Na5Li3O4 (space group P-43m) by GGA-PBEsol (remark: doubtful) -> hole effective mass m_h* harmonically averaged over directions 1.500 mₑ
Mg7Se2Te5 (space group R3m) by CAM-B3LYP (remark: doubtful: the k-mesh, or the interpolation on it, may be too coarse) -> calculated E_g (direct) 7.751 eV
Cu2GaBS4 (space group I-4), +1.5% strain applied along the [100] axis by HSE06 -> volume per atom 16.6 Å3/atom
R-phase BFO, -1% (0001) biaxial strain by SCAN+rVV10 -> maximum spin magnetic moment on a single atom 3.953 μ_B, strain energy E_s 2.924 meV per atom, average of the two in-plane principal stresses (tension taken as positive) -3.383 GPa [observed: unstrained BiFeO3 (R3c): ordered moment 3.8 μB (for Fe, approximate)]